Calculated properties

hexagonal MnNd4OSe6 in P63mc by r²SCAN → occupation n_4p per Se atom 4.7, occupied Se 4p band center relative to the valence band maximum -2.20 eV
rhombohedral Pb2AgKI6 in R3 by r2SCAN+rVV10 → occupation n_6p per Pb atom 1.6, occupation n_5p per I atom 5.4, occupied I 5p band center relative to the valence band maximum -1.64 eV
monoclinic PaInTl2Se4 in P2/m by r2SCAN+rVV10 → occupation n_6d per Pa atom 2.6, occupation n_5f per Pa atom 1.7, centre of gravity of the occupied Pa 5f states with respect to the Fermi energy -1.47 eV, occupation n_4p per Se atom 4.4, centre of gravity of the occupied Se 4p states with respect to the Fermi energy -3.24 eV
hexagonal GaPtMn in P-6m2 by r²SCAN → occupation n_4p per Ga atom 2.5, centre of gravity of the occupied Ga 4p states with respect to the Fermi energy -4.05 eV
orthorhombic BiPd5Sc6 in Immm by r²SCAN → occupation n_6p per Bi atom 3.9, centre of gravity of the occupied Bi 6p states with respect to the Fermi energy -3.59 eV
γ-Li3BN2 by r²SCAN → occupation n_2p per B atom 1.5, occupied B 2p band center relative to the valence band maximum -3.29 eV, occupation n_2p per N atom 4.5, occupied N 2p band center relative to the valence band maximum -2.30 eV
cubic Mo5Nb3 in Im-3m by r²SCAN → occupation n_4d per Nb atom 4.1, centre of gravity of the occupied Nb 4d states with respect to the Fermi energy -2.27 eV, occupation n_4d per Mo atom 5.2, centre of gravity of the occupied Mo 4d states with respect to the Fermi energy -2.27 eV
Tl2AgLuCl6 in P-1 by r2SCAN+rVV10 → occupation n_6s per Tl atom 2.0, occupied Tl 6s band center relative to the valence band maximum -3.46 eV, occupation n_6p per Tl atom 0.7, occupation n_4d per Ag atom 9.9, occupied Ag 4d band center relative to the valence band maximum -1.54 eV, occupation n_5d per Lu atom 1.8